Ti2CN in I41/amd, Sn migration by the vacancy mechanism, an ordered alloy, on Ti's site, paired with a vacancy of Ti / PBEsol on r2SCAN geometries (remark: not checked against measurements) / solute-vacancy binding energy (positive if they attract) 0.30 eV
IrAl in No. 221, vacancy-mediated migration of Li, replacing aluminum, with an aluminum-site vacancy as its partner / r²SCAN (remark: not checked against measurements; the ideal crystal is unstable in this method; may not be converged with the cell's size) / solute-vacancy binding energy (positive if they attract) -0.35 eV
RhAl in Pm-3m, La migration by the vacancy mechanism, on Al's site, paired with a vacancy of Al / r²SCAN (remark: not checked against measurements) / solute-vacancy binding energy (positive if they attract) 0.55 eV
TaC in No. 225, vacancy-mediated migration of Os, replacing tantalum, with a tantalum-site vacancy as its partner / RPBE on r2SCAN geometries (remark: not checked against measurements) / solute-vacancy binding energy (positive if they attract) 0.30 eV